First-principles data

We ran derived from r2SCAN and from harmonic phonons (PBEsol) on Li2TiWO6 [R3] and found that its PBEsol harmonic phonon heat capacity per unit volume at 298 K is 3.11 MJ/(m³·K).

We ran optB86b-vdW on BiCl3 [P63/m] and found that its mass density is 5.22 g cm⁻³. Experimentally, BiCl3 (phase not stated) has a density of 4.75 g/cm³ (298 K).